Simulation summary

| Formula | Space group | Theory | Result |
|---|---|---|---|
| CuIr2O6 | P42/mnm | r2SCAN+U | resistivity times mean free path along worst axis 89.8 ×10⁻¹⁶ Ω m² |
| SrPtGa3 | I4mm | DFT (r2SCAN) | resistivity times mean free path along worst axis 17.0 ×10⁻¹⁶ Ω m² |
| orthorhombic Al2Sr3Zn2 | Pbcm, #57 | DFT (r2SCAN) | resistivity times mean free path along worst axis 137 ×10⁻¹⁶ Ω m² |
| orthorhombic Ga4ScZr | Immm, #71 | DFT (r2SCAN) | resistivity times mean free path along worst axis 30.0 ×10⁻¹⁶ Ω m² |
| orthorhombic La3Mg3Sc2 | Immm, #71 | DFT (r2SCAN) | resistivity times mean free path along worst axis 124 ×10⁻¹⁶ Ω m² |
| tetragonal Pt4RuW5 | P4/mmm, #123 | DFT (r2SCAN) | resistivity times mean free path along worst axis 44.7 ×10⁻¹⁶ Ω m² |
| monoclinic Ag3AlSn | P21/m, #11 | DFT (r2SCAN) | resistivity times mean free path along worst axis 20.0 ×10⁻¹⁶ Ω m² |
| BaCa2Ag2 | Cmc21 | DFT (r2SCAN) | resistivity times mean free path along worst axis 32.0 ×10⁻¹⁶ Ω m² |
| rhombohedral BPt6SiSr2 | R-3m, #166 | DFT (r2SCAN) | resistivity times mean free path along worst axis 37.0 ×10⁻¹⁶ Ω m² |
| Lu2Au2In | P4/mbm | DFT (r2SCAN) | resistivity times mean free path along worst axis 28.4 ×10⁻¹⁶ Ω m² |
| monoclinic Ta2Te6V | C2/m, #12 | r2SCAN+rVV10 | resistivity times mean free path along worst axis 148 ×10⁻¹⁶ Ω m² |
| tetragonal Ir4P3Sr | P4/mmm, #123 | DFT (r2SCAN) | resistivity times mean free path along worst axis 26.9 ×10⁻¹⁶ Ω m² |
| tetragonal As4Au3Ba2Cu | P-4m2, #115 | DFT (r2SCAN) | resistivity times mean free path along worst axis 60.2 ×10⁻¹⁶ Ω m² |
| orthorhombic La3Pt2Si4Zn2 | Immm, #71 | DFT (r2SCAN) | resistivity times mean free path along worst axis 49.0 ×10⁻¹⁶ Ω m² |
| tetragonal CuMg2Pt3Si4 | P-4m2, #115 | DFT (r2SCAN) | resistivity times mean free path along worst axis 13.0 ×10⁻¹⁶ Ω m² |
| La4GaSbN | Cmcm | r2SCAN+rVV10 | resistivity times mean free path along worst axis 36.9 ×10⁻¹⁶ Ω m² |
| trigonal Se2Y3 | P-3m1, #164 | r2SCAN+rVV10 | resistivity times mean free path along worst axis 30.1 ×10⁻¹⁶ Ω m²; spin polarisation of current -22 % |
| monoclinic Ca2Ge2Ni3 | C2/m, #12 | DFT (r2SCAN) | resistivity times mean free path along worst axis 111 ×10⁻¹⁶ Ω m² |
| YPd2B | P6222 | DFT (r2SCAN) | resistivity times mean free path along worst axis 78.3 ×10⁻¹⁶ Ω m² |
| orthorhombic Pd3Pt3Sn2 | Pmmm, #47 | DFT (r2SCAN) | resistivity times mean free path along worst axis 57.3 ×10⁻¹⁶ Ω m² |
| orthorhombic Al2Ga4Sr | Immm, #71 | DFT (r2SCAN) | resistivity times mean free path along worst axis 47.6 ×10⁻¹⁶ Ω m² |
| rhombohedral Ca2Ir3Mn | R-3m, #166 | DFT (r2SCAN) | resistivity times mean free path along worst axis 22.8 ×10⁻¹⁶ Ω m² |
| orthorhombic Ag2MnSbSe4 | Pmn21, #31 | r2SCAN+rVV10 | resistivity times mean free path along worst axis 536 ×10⁻¹⁶ Ω m²; spin polarisation of current 20 % |
| orthorhombic IrSn2 | Cmce, #64 | DFT (r2SCAN) | resistivity times mean free path along worst axis 59.6 ×10⁻¹⁶ Ω m² |
| rhombohedral Ag2Al4Ga | R-3m, #166 | DFT (r2SCAN) | resistivity times mean free path along worst axis 11.2 ×10⁻¹⁶ Ω m² |
| Y5Ru | P4/mmm | DFT (r2SCAN) | resistivity times mean free path along worst axis 56.6 ×10⁻¹⁶ Ω m² |
| hexagonal La2Si | P-62m, #189 | DFT (r2SCAN) | resistivity times mean free path along worst axis 53.9 ×10⁻¹⁶ Ω m² |
| hexagonal CaLaTe2 | P63/mmc, #194 | r2SCAN+rVV10 | resistivity times mean free path along worst axis 272 ×10⁻¹⁶ Ω m² |
| hexagonal Al3MgZn3 | P63/m, #176 | DFT (r2SCAN) | resistivity times mean free path along worst axis 10.0 ×10⁻¹⁶ Ω m² |
| hexagonal IrPtRhY3Zn3 | P-6, #174 | DFT (r2SCAN) | resistivity times mean free path along worst axis 18.9 ×10⁻¹⁶ Ω m² |
| tetragonal RuZn4 | I4/m, #87 | DFT (r2SCAN) | resistivity times mean free path along worst axis 24.1 ×10⁻¹⁶ Ω m²; spin polarisation of current 23 % |
| orthorhombic CuRh5W4 | Pmmm, #47 | DFT (r2SCAN) | resistivity times mean free path along worst axis 16.1 ×10⁻¹⁶ Ω m² |